PBEsol gives Ta2Ni2Ga (Cmmm) a polycrystalline longitudinal sound velocity of 4.847 km/s, a transverse acoustic velocity vT in polycrystalline form of 2.421 km/s and a Debye temperature (elastic) of 336.2 K.
PBEsol predicts that Mg2Zn2STe2Se (Pm) has a polycrystalline longitudinal sound velocity of 4.153 km/s, a transverse acoustic velocity vT in polycrystalline form of 2.077 km/s and a Debye temperature (elastic) of 233.5 K.
PBEsol gives La2In2SiGe3 (P3m1) a polycrystalline longitudinal sound velocity of 4.040 km/s, a transverse acoustic velocity vT in polycrystalline form of 2.129 km/s and a Debye temperature (elastic) of 246.1 K.
PBEsol gives Mg2Cd2Hg2Te5S (C2) a polycrystalline longitudinal sound velocity of 3.222 km/s, a transverse acoustic velocity vT in polycrystalline form of 1.538 km/s and a Debye temperature (elastic) of 162.2 K.
PET-MAD-S 1.6 (machine-learned potential) gives CaYAgIn (F-43m) a polycrystalline longitudinal sound velocity of 3.950 km/s, a transverse acoustic velocity vT in polycrystalline form of 2.209 km/s and a Debye temperature (elastic) of 248.0 K.
PBEsol gives TiCo3B (Pm-3m) a polycrystalline longitudinal sound velocity of 7.268 km/s, a transverse acoustic velocity vT in polycrystalline form of 3.966 km/s and a Debye temperature (elastic) of 602.6 K.
PBEsol gives KIF6 (R-3) (remark: doubtful: two programs disagree under PBEsol) a polycrystalline longitudinal sound velocity of 2.377 km/s, a transverse acoustic velocity vT in polycrystalline form of 1.277 km/s and a Debye temperature (elastic) of 166.9 K.
PBEsol gives HfZr3Zn2In2 (I4mm) a polycrystalline longitudinal sound velocity of 4.499 km/s, a transverse acoustic velocity vT in polycrystalline form of 2.415 km/s and a Debye temperature (elastic) of 299.0 K.
SevenNet-0 (machine-learned potential) predicts that La2Au (Fm-3m) has a polycrystalline longitudinal sound velocity of 2.631 km/s, a transverse acoustic velocity vT in polycrystalline form of 0.937 km/s and a Debye temperature (elastic) of 98.03 K.
PET-OMAD-S (machine-learned potential) gives CaAg2La (Fm-3m) a polycrystalline longitudinal sound velocity of 3.372 km/s, a transverse acoustic velocity vT in polycrystalline form of 1.701 km/s and a Debye temperature (elastic) of 192.1 K.
PBEsol predicts that Y3Au2 (Cmmm) has a polycrystalline longitudinal sound velocity of 3.221 km/s, a transverse acoustic velocity vT in polycrystalline form of 1.517 km/s and a Debye temperature (elastic) of 172.3 K.
PBEsol predicts that NbW2C2N (Amm2) has a polycrystalline longitudinal sound velocity of 7.437 km/s, a transverse acoustic velocity vT in polycrystalline form of 4.468 km/s and a Debye temperature (elastic) of 673.3 K.
MACE-MPA-0 (machine-learned potential) gives MgZr3N (Pm-3m) a polycrystalline longitudinal sound velocity of 6.103 km/s, a transverse acoustic velocity vT in polycrystalline form of 3.382 km/s and a Debye temperature (elastic) of 423.9 K.
PET-MAD-S 1.6 (machine-learned potential) gives In4AlPN4 (Imm2) a polycrystalline longitudinal sound velocity of 5.779 km/s, a transverse acoustic velocity vT in polycrystalline form of 3.037 km/s and a Debye temperature (elastic) of 399.8 K.
HSE06 predicts that ZrMnAu4 (C2/m) has a polycrystalline longitudinal sound velocity of 3.711 km/s, a transverse acoustic velocity vT in polycrystalline form of 1.817 km/s and a Debye temperature (elastic) of 231.6 K.
PET-OMAD-S (machine-learned potential) gives V3PtN (Pm-3m) a polycrystalline longitudinal sound velocity of 5.975 km/s, a transverse acoustic velocity vT in polycrystalline form of 2.930 km/s and a Debye temperature (elastic) of 431.2 K.
PET-OMAD-S (machine-learned potential) gives ZrOsIrAl (F-43m) a polycrystalline longitudinal sound velocity of 5.175 km/s, a transverse acoustic velocity vT in polycrystalline form of 2.801 km/s and a Debye temperature (elastic) of 373.9 K.
PBEsol predicts that TiNbTa4C6 (C2/m) has a polycrystalline longitudinal sound velocity of 7.237 km/s, a transverse acoustic velocity vT in polycrystalline form of 4.339 km/s and a Debye temperature (elastic) of 646.7 K.
PBEsol gives Hf5TiFe4Ni2 (I4/mmm) a polycrystalline longitudinal sound velocity of 4.684 km/s, a transverse acoustic velocity vT in polycrystalline form of 2.291 km/s and a Debye temperature (elastic) of 312.9 K.
PBEsol gives Al6AsP3Sb2 (P1) a polycrystalline longitudinal sound velocity of 6.003 km/s, a transverse acoustic velocity vT in polycrystalline form of 3.351 km/s and a Debye temperature (elastic) of 388.1 K.
PBEsol gives MgZn2CdTe4 (Pm) a polycrystalline longitudinal sound velocity of 3.542 km/s, a transverse acoustic velocity vT in polycrystalline form of 1.800 km/s and a Debye temperature (elastic) of 191.7 K.
PBEsol gives Y6P3TeS2 (C2/m) a polycrystalline longitudinal sound velocity of 5.676 km/s, a transverse acoustic velocity vT in polycrystalline form of 3.324 km/s and a Debye temperature (elastic) of 388.5 K.
LDA gives Mg3BeSe4 (P-43m) a polycrystalline longitudinal sound velocity of 4.883 km/s, a transverse acoustic velocity vT in polycrystalline form of 2.413 km/s and a Debye temperature (elastic) of 283.8 K.
SevenNet-0 (machine-learned potential) gives ScCo4Au (F-43m) a polycrystalline longitudinal sound velocity of 4.836 km/s, a transverse acoustic velocity vT in polycrystalline form of 2.129 km/s and a Debye temperature (elastic) of 300.4 K.
PBEsol predicts that Co2AlSi3 (Pn-3m) has a polycrystalline longitudinal sound velocity of 7.391 km/s, a transverse acoustic velocity vT in polycrystalline form of 3.760 km/s and a Debye temperature (elastic) of 533.8 K.
MACE-MPA-0 (machine-learned potential) gives Cs2KCoH6 (Fm-3m) a polycrystalline longitudinal sound velocity of 3.173 km/s, a transverse acoustic velocity vT in polycrystalline form of 1.709 km/s and a Debye temperature (elastic) of 223.8 K.
MACE-MPA-0 (machine-learned potential) predicts that NaCdP (F-43m) has a polycrystalline longitudinal sound velocity of 4.547 km/s, a transverse acoustic velocity vT in polycrystalline form of 2.542 km/s and a Debye temperature (elastic) of 300.9 K.
PBEsol predicts that Ga3AlSb2As2 (Pm) has a polycrystalline longitudinal sound velocity of 4.542 km/s, a transverse acoustic velocity vT in polycrystalline form of 2.591 km/s and a Debye temperature (elastic) of 291.1 K.
HSE06 gives ordered Nb3Te0.5Se0.5 (Pm-3) a polycrystalline longitudinal sound velocity of 5.735 km/s, a transverse acoustic velocity vT in polycrystalline form of 3.219 km/s and a Debye temperature (elastic) of 412.0 K.
PBEsol predicts that Sr3Be3Sb2AsH3 (R3) has a polycrystalline longitudinal sound velocity of 4.910 km/s, a transverse acoustic velocity vT in polycrystalline form of 3.059 km/s and a Debye temperature (elastic) of 386.4 K.
HSE06 gives La2Cu2Al5Ga (Amm2) a polycrystalline longitudinal sound velocity of 5.637 km/s, a transverse acoustic velocity vT in polycrystalline form of 3.408 km/s and a Debye temperature (elastic) of 416.2 K.
PBEsol gives Zr4PtCu (Cmmm) a polycrystalline longitudinal sound velocity of 4.648 km/s, a transverse acoustic velocity vT in polycrystalline form of 2.233 km/s and a Debye temperature (elastic) of 279.4 K.